DFT results

a-InGaZnO4, Ga atom (bonded to 4 O; 3.38 Å from the defect) at an O vacancy holding one H (charge +1; as H on metal; the missing O was bonded to 2 Ga and 1 Zn; nearest metals Zn at 2.2 Å, Ga at 2.2 Å, Ga at 2.4 Å, Zn at 2.8 Å and Ga at 3.2 Å) by DFT (r2SCAN) (remark: not checked against measurements; a learned potential made the glass; without the cell's charged background, about 0.2 eV higher per unit of positive charge; with the core hole its sign may differ) → Ga 1s BE shift (initial state only) vs. mean Ga BE of the defect-free film -0.03 eV, initial-state Ga 1s core-level binding energy shift relative to the same atom in the defect-free structure -0.06 eV
W(110) (clean surface), reaction MoCl5 → MoCl4* + Cl* at a full inhibitor layer of butyl(dimethylamino)dimethylsilane (bound by SiMe2(nBu)(NMe2) → SiC8H20N* + ½ H2; 2.0 per nm²), less one molecule per cell,, A = 1.48 nm² per cell by optB88-vdW//r²SCAN+rVV10 (remark: not checked against measurements; from a constrained structure, not a true saddle; its electronic state is in doubt) → activation barrier relative to the adsorbed state 0.41 eV
Hf(MeCp)2Me(OMe) adsorbed on amorphous SiO2 with 4.1 Si-CH3 per nm², molecular adsorption, coverage 0.69 nm⁻² by r²SCAN+rVV10 (remark: one small patch, and a learned potential made the glass) → energy cost of deforming the surface to its adsorbed geometry 0.05 eV, adsorbate contribution to the deformation energy 0.04 eV, adsorbate-surface interaction energy E_int at the adsorbed geometry -0.81 eV, change in nonlocal dispersion energy on adsorption -0.53 eV
HI adsorbed on Si-terminated HfSi(210) (axes b < c < a) by detailed balance with unit sticking on r²SCAN+rVV10//rev-vdW-DF2 (remark: the same calculation in rev-vdW-DF2 missed its lab check on binding energies) → log10 k_des(200 °C) in s⁻¹ 7.2, log10 k_des(300 °C) in s⁻¹ 8.5, log10 k_des(400 °C) in s⁻¹ 9.4
cobalt atom replacing rhodium at the Σ3 [1-10](111) symmetric tilt grain boundary in RhAl of CsCl type, area per solute atom of 0.61 nm² by DFT (r2SCAN) (remark: not checked against measurements) → minimum segregation energy over all sites, relative to a substitutional site in bulk RhAl (negative if bound) 0.09 eV
Si36F8O68 model of FSG (SiOF) containing 7 atom % F, reaction Si-F + HF → Si-F + HF of one molecule with one Si-F bond, lowest-lying among such bonds considered by r²SCAN+rVV10 (remark: barely checked against measurements; the glass is a bond-switching model; probably about 0.2 eV too low, to judge by coupled cluster on molecules) → energy of the transition state with respect to the separated reactants (free molecule and glass) 0.95 eV
(001) slab in vacuum with 6 cation layers cleaved from bulk α-PbO2-type GeO2 (space group Pbcn), Miller indices referred to a 4.3 × 5.3 × 4.8 Å cell, clean surface by r²SCAN+rVV10 (remark: not checked against measurements) → mean d(M–O_2c) at the surface 1.80 Å, mean QTAIM charge of surface O with 2 nearest-neighbour cations -1.22 e
a Si dangling bond (backed by two O and one Si) near the interface of SiO2 on Si(110), 1.4 Å into the amorphous SiO2 from interface 1, total charge 0, reaction: Si• + H2O → Si-OH + H by DFT (r2SCAN) (remark: one path at one site in one model; the released atom ends up bonded, not free; an end point may not be fully relaxed; more than one step, with one saddle converged; the path dips below its start; not checked against measurements) → forward reaction barrier 0.44 eV